1. LaS2 (Pnma), F_S, site 4c at 0.1 0.25 0.66: DD-RSH-CAM transition level above valence band (+1/-1) 1.14 eV, transition level below conduction band (+1/-1) 0.28 eV